First-principles data

Q: What does r²SCAN with HSE06's shift give for non-crystalline Al2O3-Y2O3-SiO2 (molar ratio 65.1:23.6:11.3) (remark: a learned potential made the glass)?
A: The theoretical Tauc optical gap is 5.885 eV and the index of refraction at 633 nm is 1.753.

Task: estimate the r²SCAN with HSE06's shift result for non-crystalline ZrO2-TiO2-Ta2O5-Al2O3 (molar ratio 64:21.7:8.6:5.7) (remark: a learned potential made the glass).
Answer: theoretical Tauc optical gap 4.575 eV and index of refraction at 633 nm 2.148

Q: What does r²SCAN with HSE06's shift give for non-crystalline Si0.65Al0.23Ba0.12O1.31N0.31 (remark: a learned potential made the glass)?
A: The theoretical Tauc optical gap is 5.348 eV and the index of refraction at 633 nm is 1.652.

Q: What does r²SCAN with HSE06's shift give for non-crystalline La0.63Al0.19Hf0.09Y0.09O0.91N0.43 (remark: a learned potential made the glass)?
A: The theoretical Tauc optical gap is 3.308 eV and the index of refraction at 633 nm is 2.235.

Q: What does r²SCAN with HSE06's shift give for non-crystalline Nb2O5-GeO2-Ta2O5 (molar ratio 50:43.8:6.2) (remark: a learned potential made the glass)?
A: The theoretical Tauc optical gap is 4.266 eV and the index of refraction at 633 nm is 1.997.

Task: estimate the r²SCAN with HSE06's shift result for non-crystalline Si43Te32S25 (remark: a learned potential made the glass; this method failed a lab check: Tauc gap, between like materials).
Answer: theoretical Tauc optical gap 1.678 eV

Q: What does r²SCAN with HSE06's shift give for non-crystalline SiO2-Y2O3 (molar ratio 86.4:13.6) (remark: a learned potential made the glass)?
A: The theoretical Tauc optical gap is 6.574 eV and the index of refraction at 633 nm is 1.596.

Task: estimate the r²SCAN with HSE06's shift result for non-crystalline SiO2-K2O (molar ratio 93:7) (remark: a learned potential made the glass).
Answer: theoretical Tauc optical gap 7.108 eV and index of refraction at 633 nm 1.464

Q: What does r²SCAN with HSE06's shift give for non-crystalline Te37As22Sb21Ge20 (remark: a learned potential made the glass; this method failed a lab check: Tauc gap, between like materials)?
A: The theoretical Tauc optical gap is 0.544 eV.

Q: What does r²SCAN with HSE06's shift give for non-crystalline SnO2-ZnO (32 mol% ZnO, balance SnO2) (remark: a learned potential made the glass)?
A: The theoretical Tauc optical gap is 2.157 eV and the index of refraction at 633 nm is 2.068.

Q: What does r²SCAN with HSE06's shift give for non-crystalline SiO2-Al2O3-B2O3 (molar ratio 59.2:27.5:13.4) (remark: a learned potential made the glass)?
A: The theoretical Tauc optical gap is 6.732 eV and the index of refraction at 633 nm is 1.523.

Task: estimate the r²SCAN with HSE06's shift result for non-crystalline Se73Ge19S8 (remark: a learned potential made the glass; this method failed a lab check: Tauc gap, between like materials).
Answer: theoretical Tauc optical gap 1.697 eV

Q: What does r²SCAN with HSE06's shift give for non-crystalline Al2O3-SiO2-B2O3 (molar ratio 39.7:47.3:13) (remark: a learned potential made the glass)?
A: The theoretical Tauc optical gap is 6.276 eV and the index of refraction at 633 nm is 1.580.

Q: What does r²SCAN with HSE06's shift give for non-crystalline Te74Sb18Ga8 (remark: a learned potential made the glass; this method failed a lab check: Tauc gap, between like materials)?
A: The theoretical Tauc optical gap is 0.549 eV.

Task: estimate the r²SCAN with HSE06's shift result for non-crystalline Se41Ge26As19Sb14 (remark: a learned potential made the glass; this method failed a lab check: Tauc gap, between like materials).
Answer: theoretical Tauc optical gap 0.839 eV

Q: What does r²SCAN with HSE06's shift give for amorphous Ge29Sb24Se37Te10 (remark: a learned potential made the glass; this method failed a lab check: Tauc gap, between like materials)?
A: The theoretical Tauc optical gap is 0.759 eV.